{"compound": "Rb3KPo2", "space_group": "#115", "method": "r2SCAN+rVV10", "energy above hull [meV/atom]": 24, "cohesive energy [eV/atom]": 2.44, "density [g/cm³]": 3.77, "formation energy with spin-orbit coupling [eV/atom]": -0.991}
{"compound": "ScHfFeCu", "space_group": "#99", "method": "r2SCAN meta-GGA", "volume [Å³/atom]": 16}
{"compound": "RuAsP", "space_group": "#10", "method": "r2SCAN meta-GGA", "energy of formation [eV/atom]": -0.5}
{"compound": "AgInZrS4", "space_group": "#74", "method": "r2SCAN meta-GGA", "energy of formation [eV/atom]": -1.1}
{"compound": "Co3Ni2Rh", "space_group": "#70", "method": "r2SCAN meta-GGA", "mean Bader basin volume (Co) [Å³]": 10.5, "mean Bader basin volume (Ni) [Å³]": 10.9, "mean Bader basin volume (Rh) [Å³]": 14.7}
{"compound": "ZrNb(PO4)3", "space_group": "#161", "method": "r2SCAN meta-GGA", "nearest neighbours (P–O) [Å]": 1.51, "nearest neighbours (Nb–O) [Å]": 1.95, "nearest neighbours (Zr–O) [Å]": 2.05}
{"compound": "CeCoGe3", "space_group": "#107", "method": "r2SCAN meta-GGA", "absorption of a small sphere in water (400 to 700 nm) [μm²/μm³]": 12, "absorption of a small sphere in water (700 to 1350 nm) [μm²/μm³]": 3.8}
{"compound": "CsCl-type YbTl", "method": "r2SCAN meta-GGA", "plasma frequency [eV]": 5.18, "rms Fermi velocity [×10⁵ m/s]": 6.45, "resistivity times mean free path [×10⁻¹⁶ Ω m²]": 12.3}
{"compound": "LaZnGe", "space_group": "#187", "method": "r2SCAN meta-GGA", "daylight through a 10 nm film [%]": 35, "width of hyperbolic range [eV]": 0.00, "mean interband ε2 from 800 to 2500 nm": 9.3}
{"compound": "Y5Sc4Pd4", "space_group": "#87", "method": "r2SCAN meta-GGA", "nearest neighbours (Sc–Pd) [Å]": 2.66, "nearest neighbours (Y–Pd) [Å]": 3.00}
{"compound": "CdH2SeBr2", "space_group": "#36", "method": "r2SCAN+rVV10", "electrons per atom (filled shells, Cd 4d)": 10, "band centre from the valence band top (filled shells, Cd 4d) [eV]": -7.25, "electrons per atom (filled shells, H 1s)": 0.6, "band centre from the valence band top (filled shells, H 1s) [eV]": -4.67, "electrons per atom (filled shells, Se 4p)": 4.3, "band centre from the valence band top (filled shells, Se 4p) [eV]": -3.01}
{"compound": "Y2NiIr2", "space_group": "#71", "method": "r2SCAN meta-GGA", "remark": "metallic, and in good metals electrons carry most of the heat", "bulk over shear modulus": 3.44, "longitudinal sound speed [km/s]": 4.32, "transverse sound speed [km/s]": 1.98, "mean sound speed [km/s]": 2.23, "Debye temperature [K]": 248, "minimum lattice thermal conductivity [W/(m K)]": 0.64}